Crystal	Space group	System	Theory	Result
SnGe3Si8	P3m1, no. 156	-	r2SCAN	lattice parameter a 3.949 Å; lattice constant c 19.41 Å; ρ_calc 3.556 g/cc; ⟨dNN⟩ 2.394 Å
NbLa2KO6	C2/m, no. 12	-2% biaxial strain parallel to (001)	HSE06	lattice parameter a 12.49 Å; b 5.664 Å; lattice constant c 9.045 Å; ρ_calc 5.455 g/cc; ⟨dNN⟩ 2.112 Å; shortest K nearest-neighbour distance 2.580 Å